We ran rev-vdW-DF2 on a subsurface F interstitial in CoSi(100) (Co/Si termination) (least strongly bound atom of the F adlayer (5.1 nm⁻², 4 per cell), lowest-energy site at a depth of 2.15 to 4.3 Å, other adatoms remaining on the surface) (remark: metastable, as a structure with a displaced host atom lies lower) and found that its vertical position of F above the clean surface's outermost atoms is -3.53 Å, its closest fluorine–silicon contact distance is 1.76 Å, its closest fluorine–cobalt contact distance is 1.93 Å, its distance between F and its nearest F neighbour in the adsorbed layer is 5.98 Å and its Bader charge of the fluorine atom is -0.89 e.